Calculated properties

Crystal; Space group; Case; experiment; Method; Remark; Result
PdAuIn2; Fm-3m; (110) surface, 9.4 Å film; -; r2SCAN+rVV10; -; calculated bandgap 0.00 eV
Nb2Mo4IrAl; Pm; neutral niobium on the iridium site (Nb(Ir)), supercell size: 32 atoms, reference: pure elements; -; SevenNet-0 (machine-learned potential); -; defect formation energy 1.01 eV
SrZr2Pt2; I4/mmm; neutral platinum monovacancy (V(Pt)), supercell size: 25 atoms, reference: pure elements; -; r²SCAN; -; defect formation energy 4.94 eV
Rb2MgMnF6; P4/mmm; -; -; HSE; not the ground state; maximum atom-resolved spin moment 4.232 μB
CaPt3Al2; P6/mmm; -; -; SevenNet-0 (machine-learned potential); -; bulk modulus B0 137 GPa
YHOS (010) surface; P21/m; 7.7 Å thick; -; HISS; -; electron affinity χ 1.52 eV
MoVSe4; Pm; -; -; TM; -; calculated bandgap 0.00 eV
Pt5Zn4Ga (110) surface; P4/mmm; 8.0 Å thick; -; PET-MAD-S 1.6 (machine-learned potential); -; surface energy 1.57 J/m²
GaTe; R-3m; -; GaTe (C2/m): band gap 1.69 eV (298 K); HSE06+D3; -; calculated bandgap 0.90 eV
BaYTeSeH; Pmmm; -; -; GGA-PBEsol; -; average volume per atom 28.0 Å3/atom
BaV2F6; P-31m; -; -; HSE; not the ground state; maximum atom-resolved spin moment 2.457 μB
CaZn2Bi2 (10-11) surface; P-3m1; 3.5 Å thick; -; vdW-DF3-opt1; -; electron affinity χ 3.88 eV
RuZn4Cd2; I4/mmm; -; -; DFT-LDA; -; density of states within about 0.4 eV of the Fermi energy 0.364 states/eV per atom
HfFe4Ge6 (001) surface; I-42m; 8.6 Å thick; -; DFT-LDA; doubtful: it includes the strain energy of another functional's geometry; surface energy 2.25 J/m²
YPdAl5; P4/mmm; silver replacing palladium (Ag(Pd)), substituted fraction x = 1/4; -; GGA-PBEsol; -; substitution energy E_sub 2.24 eV
Ta2W2S3Se5; P3m1; neutral sulfur on the tungsten site (S(W)) (site 2 of 2), supercell size: 36 atoms, reference: pure elements; -; HSE; doubtful: it includes the strain energy of another functional's geometry; defect formation energy 5.30 eV
Ga2Al2PAs3; Cm; Se substituting for As (site 4 of 4), 1 in 12; -; r²SCAN; -; "lattice parameter a 11.19 Å; unit-cell parameter b 7.993 Å; unit cell dimension c 9.730 Å; average nearest-neighbor distance at the 4-coordinate dopant site 2.552 Å; relative variation of the volume per atom 0.203 %"
AuAsTe4; C2/m; neutral tellurium interstitial (Te(i)), supercell size: 36 atoms, reference: pure elements; -; r²SCAN; -; defect formation energy 2.12 eV
SrAg5Se4 (100) surface; Immm; 4.2 Å thick; -; r²SCAN; -; workfunction 4.96 eV
NiAl2O4; Imma; neutral Ni-on-Al antisite (6-fold site), 28-atom cell; -; SCAN+rVV10; -; "net spin magnetisation per cell 9 μB; maximum atom-resolved spin moment 1.553 μB"
Na2YbCdSb2; Pmc21; Ga substituting for Cd, 1 in 4; -; HSE; -; "calculated maximum gap around the Fermi energy 0.268 eV; calculated HOMO-LUMO gap 0.000 eV"
Nb2Ir6Al3Si; I4mm; -; -; r²SCAN; -; "density ρ 14.21 g/cm3; mean distance to the closest neighbouring atom 2.580 Å; lattice parameter a 4.103 Å; unit cell dimension c 20.11 Å; average nearest-neighbor distance around Al (CN = 8) 2.567 Å; average nearest-neighbor distance around Si (CN = 8) 2.538 Å"
Sc4PtNi2Au; R-3m; (11-20) surface, 9.1 Å film; -; r²SCAN; -; density of states within about 0.2 eV of the Fermi energy 0.684 states/eV per atom
BaCu3O4; Cmmm; Ge substituting for Cu (site 2 of 2), 1 in 12; -; PBE0-1/3; doubtful: the moment doesn't fit the electron count, so bands are partly filled on this k-mesh; "net spin magnetisation per cell 4 μB; maximum atom-resolved spin moment 0.697 μB"
MgLa2MoO6; R-3; neutral lanthanum monovacancy (V(La)), 30-site supercell; -; r²SCAN; -; "density of states within about 0.4 eV of the Fermi energy 0.275 states/eV per atom; spin polarization ratio near the Fermi energy 78.66 %; net spin magnetisation per cell 3 μB; maximum atom-resolved spin moment 0.888 μB"
Zr3TiTe8; R-3m; 2D slab, 2-layer; -; r2SCAN+D3(BJ); doubtful; density of states within about 0.2 eV of the Fermi energy 0.203 states/eV per atom
Ba2Rh; P-3m1; neutral carbon interstitial (C(i)), 36-site supercell; -; HSE; -; density of states within about 0.4 eV of the Fermi energy 0.517 states/eV per atom
Sr4PtPd5P6; Immm; neutral phosphorus interstitial (P(i)), supercell size: 32 atoms, reference: pure elements; -; r2SCAN+SOC; doubtful: it includes the strain energy of another functional's geometry; defect formation energy 2.61 eV
LiAuC2; P-6m2; silver replacing gold (Ag(Au)), substituted fraction x = 1/12; -; r2SCAN-L; doubtful: it includes the strain energy of another functional's geometry; substitution energy E_sub 0.54 eV
Ir5Rh4; Immm; -; -; GGA-PBEsol; -; min. optical phonon freq. at Γ (imag. as negative) 99.71 1/cm
SrCuPtGe2 (100) surface; I-4m2; 8.6 Å thick; -; HSE; -; calculated bandgap 0.00 eV
TiCuAl2 (11-20) surface; R-3m; 4.2 Å thick; -; HISS; -; workfunction 3.98 eV